Computed values

| compound | symmetry | case | functional | remark | result |
|---|---|---|---|---|---|
| Al3InP4 | P-43m | K_{Al}, alloy with an ordered atomic arrangement | r2SCAN | this charge state isn't settled | distance between K and its nearest neighbor P in the -2 charge state 2.83 Å; off-centre displacement of the K atom at charge -2 0.53 Å |
| Al3GaP4 | P-43m | K_{Al}, alloy with an ordered atomic arrangement | HSE06 | - | distance between K and its nearest neighbor P in the -1 charge state 2.73 Å; off-centre displacement of the K atom at charge -1 0.53 Å; distance between K and its nearest neighbor P in the -2 charge state 2.79 Å; off-centre displacement of the K atom at charge -2 0.47 Å |